A 2D sheet of Ga$_{2}$Ge$_{2}$S$_{5}$ was studied in PBE, where its mean distance to the nearest neighbour equals 2.534 Å, its height between the outermost atoms equals 11.99 Å, its lattice constant a equals 3.680 Å and its mean distance from the Ga site to its 6 nearest neighbours equals 2.560 Å.

trigonal GaBaGeH in #156 was studied in PBE+D3, where its lowest optical phonon at the zone centre (negative if imaginary) equals 95.71 cm⁻¹.

Within HSE06@PBE, tetragonal SnMgS$_{2}$ in #129 is found to have a calculated smallest direct gap of 1.693 eV.

tetragonal PbZrO$_{3}$ (lead(II) zirconate) in #99 was studied in r2SCAN, where its formation energy equals -2.78 eV per atom.

Within PW91, a sheet of W2Se3S (+1% biaxial strain in its plane) is found to have a hole mass (harmonic mean over directions) of 0.424 m_e.

Pb2HfTiO6 in P4mm was studied in MACE-MPA-0 (machine-learned potential) (remark: without LO-TO splitting), where its highest zone-center phonon frequency equals 720 cm⁻¹.

Within MACE-MPA-0 (machine-learned potential), trigonal LaScO$_{3}$ (lanthanum scandium oxide) in #156 (fixed LaLuO$_{3}$ cell) is found to have an elastic constant C11 of 142.5 GPa, an elastic constant C12 of 107.6 GPa, an elastic constant C13 of 42.99 GPa, an elastic constant C33 of 79.98 GPa and an elastic constant C44 of 38.79 GPa.

Within r2SCAN+rVV10, hexagonal Co$_{4}$GeSi in #187 is found to have a volume of 10.7 Å³ per atom.

Within PBE+D3(BJ), monoclinic Al$_{4}$S$_{3}$Se$_{3}$ in #10 (-0.75% [100] uniaxial strain) is found to have an energy relative to the unstrained cell of 0.484 meV/atom and a uniaxial stress, positive in tension of -1.007 GPa.

Experimentally, SnO2 (phase not stated) has a band gap of 3.5 eV (approximate value, undoped n-type). Within r2SCAN, tetragonal SnO$_{2}$ (tin(IV) oxide) in #137 is found to have a calculated band gap of 1.85 eV.

Within PBE0@PBE, KLaTe2 in R-3m (-2% uniaxial strain along [1-100]) is found to have a calculated band gap of 2.72 eV.

GeSiCSn in P3m1 was studied in PBEsol, where its formation energy equals 0.38 eV per atom.

Within LDA, trigonal NbSiC$_{2}$ in #156 is found to have a density of states within about 0.2 eV of the Fermi level of 0.247 states/eV per atom.

tetragonal Hg$_{3}$Pb$_{3}$S$_{2}$Se$_{4}$ in #99 was studied in PBE, where its volume equals 26.5 Å³ per atom.

Within MACE-MPA-0 (machine-learned potential), orthorhombic BiNbO$_{4}$ (bismuth orthoniobate) in #65 is found to have a lowest optical phonon at the zone centre (negative if imaginary) of -175.2 cm⁻¹.

Li4NiF7 in F-43m was studied in SevenNet-0 (machine-learned potential), where its lowest optical phonon at the zone centre (negative if imaginary) equals 69.94 cm⁻¹.